First-principles data

compound; symmetry; system; method; result
LiSrGaP2; I-4m2; -; RPBE; orientationally averaged effective hole mass (harmonic average) 0.373 m_e
SnTiBa₂O₆; P4/mmm; uniaxially strained by +3% along [110]; DFT-PBEsol; "orientationally averaged effective hole mass (harmonic average) 1.107 m_e; E_strain 8.945 meV per atom; uniaxial tensile stress (negative in compression) 7.341 GPa"